According to PBEsol ΔSCF on r2SCAN+rVV10 geometries, a surface Al atom (bonded to 3 O, and to Cl of the adsorbate; 0.4 Å above the adsorbate-free surface's top heavy atom; one of 3 alike) beside intact adsorbed HfCl4 on Al2O3(0001) (α phase, clean surface) (adsorbate coverage of 0.73 per nm²) (remark: its lab check passed, but had no case like this; at best metastable, as a reacted form is lower) has an Al 2p3/2 core-level shift with respect to the substrate line of 0.46 eV.